| Crystal | Space group | Case | Method | Remark | Result |
|---|---|---|---|---|---|
| zinc-blende Ge$_{0.5}$Si$_{0.5}$ | - | point defect N$_\text{i}$ | DD-RSH-CAM | a lower state may be missing; this method missed its lab check on levels | emission width at 300 K (hole capture at charge -1) 0.29 eV |
| 2H-molybdenum disulphide | P6$_{3}$/mmc, no. 194 | point defect Ge$_\text{S}$ | DD-RSH-CAM | - | emission width at 300 K (hole capture at charge -2) 0.18 eV |
| trigonal lithium niobate | - | point defect B$_\text{Li}$ | DD-RSH-CAM | a less sure level | emission width at 300 K (hole capture at charge +1) 0.74 eV |
| ferroelectric orthorhombic hafnia | - | point defect Ta$_\text{Hf}$ | DD-RSH-CAM | this method missed its lab check on levels | emission width at 300 K (hole capture at charge 0) 0.69 eV |
| monoclinic arsenic selenide | P2$_{1}$/c, no. 14 | point defect Cl$_\text{Se}$, 4e Wyckoff site, 2 As neighbours, mean distance 2.41 Å | HSE06 hybrid DFT | this method missed its lab check on levels | emission width at 300 K (hole capture at charge 0) 0.39 eV |
| sinoite (disilicon dinitride oxide) | - | point defect Mo$_\text{i}$ | HSE06 hybrid DFT | a lower state may be missing; this method missed its lab check on levels | emission width at 300 K (electron capture at charge +2) 0.82 eV |
| magnesium aluminate spinel | - | point defect Li$_\text{Mg}$ | HSE06 hybrid DFT | a lower state may be missing; not checked against measurements | emission width at 300 K (electron capture at charge 0) 0.85 eV |
| rhombohedral aluminium fluoride | - | point defect C$_\text{i}$ | DD-RSH-CAM | a lower state may be missing; a charge may not be stable; this method missed its lab check on levels | emission width at 300 K (electron capture at charge +1) 1.27 eV |
| rock-salt magnesium oxide | - | point defect Bi$_\text{Mg}$ | HSE06 hybrid DFT | a charge may not be stable | emission width at 300 K (electron capture at charge +2) 0.80 eV |
| C | Fd-3m | interstitial P | DD-RSH-CAM | a lower state may be missing; this method missed its lab check on levels | emission width at 300 K (electron capture at charge +1) 0.35 eV |
| ordered Sc$_{0.125}$Al$_{0.875}$N | Cm, no. 8 | point defect Y$_\text{Sc}$, alloy with an ordered atomic arrangement | HSE06 hybrid DFT | - | emission width at 300 K (electron capture at charge +1) 0.59 eV |
| ferroelectric LiTaO3 | R3c | Ru on Ta's site | HSE06 hybrid DFT | - | emission width at 300 K (hole capture at charge -1) 0.66 eV |
| 2H-molybdenum diselenide | - | point defect Cl$_\text{Se}$ | DD-RSH-CAM | not converged with the cell's size; this method missed its lab check on levels | emission width at 300 K (hole capture at charge 0) 0.22 eV |
| YAG garnet | - | point defect Mo$_\text{Y}$ | HSE06 hybrid DFT | - | emission width at 300 K (hole capture at charge 0) 0.73 eV |
| anatase TiO2 | I41/amd | interstitial Pt | DD-RSH-CAM | a lower state may be missing; an unsure finite-size correction; the carriers may be the host's own; a charge may not be stable; this method missed its lab check on levels | emission width at 300 K (electron capture at charge +5) 0.69 eV |
| 3C-silicon carbide | - | point defect Re$_\text{Si}$ | DD-RSH-CAM | - | emission width at 300 K (electron capture at charge +2) 0.45 eV |
| InAl7N8 | Cm | interstitial Ta, an ordered alloy | HSE06 hybrid DFT | a lower state may be missing; this method missed its lab check on levels | emission width at 300 K (hole capture at charge +2) 0.55 eV |
| rhombohedral IGZO (ZnInGaO₄) | R3m, No. 160 | erbium-for-indium substitution | DD-RSH-CAM | not converged with the cell's size; the carriers may be the host's own; a charge may not be stable | emission width at 300 K (electron capture at charge +1) 0.68 eV |
| rhombohedral BaTiO3 | R3m | interstitial Cr | DD-RSH-CAM | a lower state may be missing; this method missed its lab check on levels | emission width at 300 K (electron capture at charge +3) 0.72 eV |
| cubic STO | Pm$\bar{3}$m, no. 221 | point defect Ru$_\text{Ti}$ | HSE06 hybrid DFT | - | emission width at 300 K (hole capture at charge 0) 0.66 eV |
| α-Si3N4 | P31c | Ti on Si's site, on the 6c site with 4 N neighbours at a mean 1.74 Å | DD-RSH-CAM | this method missed its lab check on levels | emission width at 300 K (hole capture at charge -1) 0.71 eV |
| 2H-tungsten disulfide | P6$_{3}$/mmc, no. 194 | point defect Ru$_\text{i}$ | HSE06 hybrid DFT | a lower state may be missing; this method missed its lab check on levels | emission width at 300 K (hole capture at charge -1) 0.20 eV |
| alpha-gallium nitride | - | point defect Sb$_\text{Ga}$ | HSE06 hybrid DFT | a charge may not be stable | emission width at 300 K (hole capture at charge +1) 0.60 eV |
| B-Ta2O5 | C2/c | Mn on Ta's site | DD-RSH-CAM | this method missed its lab check on levels | emission width at 300 K (hole capture at charge -3) 0.83 eV |